adsorbed Ta monomer on Rh(111) stretched biaxially by 3% by GGA-PBEsol → shortest distance to an Rh atom at the transition state of the lowest-barrier hop 2.26 Å, z_TS − z_top(clean) for the lowest-barrier hop 1.58 Å, QTAIM (Bader) charge at the saddle point of the lowest-barrier hop 1.03 e, magnitude of the adatom's Hirshfeld spin moment at the transition state of the lowest-barrier hop 0.00 Bohr magnetons